Simulation summary

Compound & Case & Method & Remark & ¹⁷O NMR quadrupolar coupling parameter C_Q [MHz] \\
\hline
non-crystalline Ga$_2$O$_3$ & O atom (bonded to 3 Ga at 1.86 to 2.02 Å), defect-free, quenched sample 8 & HSE06 on r2SCAN geometries & such values missed their lab check; a learned potential made the glass & 5.10 \\